Calculated properties

At the ωB97M-V//ωB97X-D3(BJ) level, the gas-phase dissociation LaCl2(OEt)⁺ → LaCl2⁺ + OEt (remark: not checked against measurements; a structure keeps a stray imaginary mode) shows a 0 K dissociation energy of 1.68 eV. At the ωB97M-V//ωB97X-D3(BJ) level, the gas-phase dissociation PtCl2(PMe3)⁻ → PtCl(PMe3)⁻ + Cl (remark: not checked against measurements) shows a 0 K dissociation energy of 2.88 eV. According to ωB97M-V//ωB97X-D3(BJ), the gas-phase dissociation SbH2(OSiMe3)⁻ → SbH(OSiMe3) + H⁻ (remark: not checked against measurements) has a 0 K dissociation energy of 2.24 eV. According to ωB97M-V//ωB97X-D3(BJ), the gas-phase dissociation CoCp(C2Me2)(CO)⁺ → CoCp(C2Me2)⁺ + CO (C2Me2: 2-butyne) (remark: not checked against measurements; the double hybrid and the other functionals disagree) has a 0 K dissociation energy of 0.88 eV. According to ωB97M-V//ωB97X-D3(BJ), the gas-phase dissociation InH3(AsH3)⁻ (rearranged) → InH2(AsH3) + H⁻ (remark: not checked against measurements) has a 0 K dissociation energy of 2.93 eV. According to ωB97M-V//ωB97X-D3(BJ), the gas-phase dissociation ScCp2(SiH3)⁺ (rearranged) → ScCp2⁺ + SiH3 (remark: not checked against measurements) has a 0 K dissociation energy of 0.60 eV. At the ωB97M-V//ωB97X-D3(BJ) level, the gas-phase dissociation S(NHMe)(NEtMe)⁺ → S(NHMe) + NEtMe⁺ (rearranged) (remark: not checked against measurements) shows a 0 K dissociation energy of 0.06 eV. At the ωB97M-V//ωB97X-D3(BJ) level, the gas-phase dissociation Te(NHMe)(NEtMe)⁻ → Te(NHMe)⁻ + NEtMe (remark: not checked against measurements) shows a 0 K dissociation energy of 0.50 eV.